Computed values

GGA-PBEsol gives Hf4C3(10-11) [R-3m] (14.1 Å slab) a surface energy γ of 3.5 J m-2.

HSE gives Na3GaI4(100) [I4/mmm] (12.8 Å slab) a surface energy γ of 0.1 J m-2.